DFT results

monoclinic HfO2 in P21/c, Ba-Nb pair (Ba_Hf–Nb_Hf) by HSE06 -> magnetic moment (q = -1) 0 μB, magnetic moment (q = -2) 1 μB, magnetic moment (q = -3) 2 μB